First-principles data

PBEsol predicts that SrCu<sub>2</sub>GeSi (I4mm) (lattice fixed to that of SrAg<sub>2</sub>GeSi) has a phonon-limited in-plane resistivity ρ<sub>ab</sub> at 300 K of 22.35 μΩ·cm, a c-axis resistivity due to electron-phonon scattering at 300 K of 13.08 μΩ·cm, an electron-phonon coupling parameter of 0.450 and an electron MFP at 300 K of 7.867 nm. PBEsol predicts that TiTaAgC (R3m) (remark: doubtful) has a phonon-limited in-plane resistivity ρ<sub>ab</sub> at 300 K of 53.76 μΩ·cm, a c-axis resistivity due to electron-phonon scattering at 300 K of 91.67 μΩ·cm, an electron-phonon coupling parameter of 0.196 and an electron MFP at 300 K of 8.931 nm. r2SCAN predicts that RuNiCuAl3 (P4mm) has a phonon-limited in-plane resistivity ρ<sub>ab</sub> at 300 K of 11.59 μΩ·cm, a c-axis resistivity due to electron-phonon scattering at 300 K of 15.64 μΩ·cm, an electron-phonon coupling parameter of 0.330 and an electron MFP at 300 K of 10.65 nm. r2SCAN predicts that Y<sub>2</sub>Sc<sub>2</sub>Si<sub>2</sub>N (I4/mmm) has a phonon-limited in-plane resistivity ρ<sub>ab</sub> at 300 K of 94.61 μΩ·cm, a c-axis resistivity due to electron-phonon scattering at 300 K of 148.7 μΩ·cm, an electron-phonon coupling parameter of 0.577 and an electron MFP at 300 K of 2.125 nm. r2SCAN gives NbTi<sub>2</sub>C<sub>2</sub>N (P3m1) a phonon-limited in-plane resistivity ρ<sub>ab</sub> at 300 K of 30.83 μΩ·cm, a c-axis resistivity due to electron-phonon scattering at 300 K of 45.56 μΩ·cm, an electron-phonon coupling parameter of 0.764 and an electron MFP at 300 K of 3.421 nm. r2SCAN gives HfTaGaC (P-3m1) a phonon-limited in-plane resistivity ρ<sub>ab</sub> at 300 K of 31.97 μΩ·cm, a c-axis resistivity due to electron-phonon scattering at 300 K of 44.66 μΩ·cm, an electron-phonon coupling parameter of 0.375 and an electron MFP at 300 K of 7.225 nm. PBEsol predicts that NbRu<sub>2</sub> (P6<sub>3</sub>/mmc) (lattice fixed to that of MoRu<sub>2</sub>) has a phonon-limited in-plane resistivity ρ<sub>ab</sub> at 300 K of 21.54 μΩ·cm, a c-axis resistivity due to electron-phonon scattering at 300 K of 33.48 μΩ·cm, an electron-phonon coupling parameter of 0.953 and an electron MFP at 300 K of 3.155 nm. r2SCAN predicts that GeSi2C2Sn (P3m1) has a phonon-limited in-plane resistivity ρ<sub>ab</sub> at 300 K of 37.67 μΩ·cm, a c-axis resistivity due to electron-phonon scattering at 300 K of 86.46 μΩ·cm, an electron-phonon coupling parameter of 0.276 and an electron MFP at 300 K of 10.21 nm. r2SCAN predicts that Ta<sub>3</sub>ZrN<sub>4</sub> (P-6m2) (lattice fixed to that of Ta<sub>3</sub>NbN<sub>4</sub>) has a phonon-limited in-plane resistivity ρ<sub>ab</sub> at 300 K of 18.46 μΩ·cm, a c-axis resistivity due to electron-phonon scattering at 300 K of 107.2 μΩ·cm, an electron-phonon coupling parameter of 0.308 and an electron MFP at 300 K of 14.32 nm. PBEsol predicts that CoPtGe2Si2 (R-3m) (on the lattice of CoNiGe2Si2) has a phonon-limited in-plane resistivity ρ<sub>ab</sub> at 300 K of 12.49 μΩ·cm, a c-axis resistivity due to electron-phonon scattering at 300 K of 17.04 μΩ·cm, an electron-phonon coupling parameter of 0.315 and an electron MFP at 300 K of 12.54 nm. r2SCAN gives Hf<sub>3</sub>Zn<sub>2</sub>Ga (P4/mmm) a phonon-limited in-plane resistivity ρ<sub>ab</sub> at 300 K of 25.80 μΩ·cm, a c-axis resistivity due to electron-phonon scattering at 300 K of 78.56 μΩ·cm, an electron-phonon coupling parameter of 0.340 and an electron MFP at 300 K of 6.198 nm. PBEsol gives PdMg<sub>5</sub> (P-62m) a phonon-limited in-plane resistivity ρ<sub>ab</sub> at 300 K of 6.553 μΩ·cm, a c-axis resistivity due to electron-phonon scattering at 300 K of 5.909 μΩ·cm, an electron-phonon coupling parameter of 0.254 and an electron MFP at 300 K of 17.60 nm.